RPBE run on Sr3ZrTi2N6 (001) (Pmmn, No. 59) finished: adsorption energy of C by RPBE = 2.89 eV
RPBE run on YIrSn2 (010) (Cmcm, No. 63), slab: large finished: adsorption energy of C by RPBE = 3.33 eV, adsorption energy of CH3 by RPBE = 0.80 eV, adsorption energy of C less that of CH3 by RPBE = 2.53 eV
RPBE run on Co2ZnB2 (001) (Pmmn, No. 59), slab: large finished: adsorption energy of C by RPBE = 2.86 eV, adsorption energy of O by RPBE = 0.25 eV, adsorption energy of C less that of O by RPBE = 2.61 eV
RPBE run on Rh2SbTe3 (010) (Pc, No. 7) finished: adsorption energy of C by RPBE = 4.44 eV, adsorption energy of CH3 by RPBE = 1.01 eV, adsorption energy of C less that of CH3 by RPBE = 3.43 eV
RPBE run on HfNiGe (Pnma), (210) surface finished: adsorption energy of C by RPBE = 2.26 eV
RPBE run on NiB4 (R-3m, No. 166) finished: adsorption energy of C by RPBE = 2.18 eV
RPBE run on TbNiGe (101) (Pnma, No. 62) finished: adsorption energy of C by RPBE = 2.56 eV
RPBE run on Ba6ZrTi4TaN12 (100) (P2_1/m, No. 11) finished: adsorption energy of C by RPBE = 3.14 eV
RPBE run on PrPtGa2 (010) (Cmcm, No. 63), slab: large finished: adsorption energy of C by RPBE = 3.12 eV, adsorption energy of CO by RPBE = -0.76 eV, adsorption energy of C less that of CO by RPBE = 3.89 eV
RPBE run on ordered NbHg0.5Zn2.5 (112) (P4/mmm, No. 123) finished: adsorption energy of C by RPBE = 1.81 eV
RPBE run on MgCuGa2 (Cmcm, No. 63), slab: large (remark: +3.53 eV on another face) finished: adsorption energy of C by RPBE = 2.97 eV
RPBE run on ScZr2Ir3SnTe2 (010) (Cm, No. 8) finished: adsorption energy of C by RPBE = 2.89 eV
RPBE run on SrNd2O4 (130) (Cmcm, No. 63) finished: adsorption energy of C by RPBE = 4.54 eV
RPBE run on CaPtGa2 (010) (Cmcm, No. 63), slab: large finished: adsorption energy of C by RPBE = 3.56 eV, adsorption energy of CO by RPBE = -0.59 eV, adsorption energy of C less that of CO by RPBE = 4.15 eV
RPBE run on Lu2Pd2Pb (P4/mbm), (201) surface finished: adsorption energy of C by RPBE = 3.16 eV, adsorption energy of CH3 by RPBE = 0.73 eV, adsorption energy of C less that of CH3 by RPBE = 2.43 eV
RPBE run on Sc2Ni12P7 (10-10) (P-6, No. 174) finished: adsorption energy of C by RPBE = 2.78 eV, adsorption energy of O by RPBE = -1.22 eV, adsorption energy of C less that of O by RPBE = 4.00 eV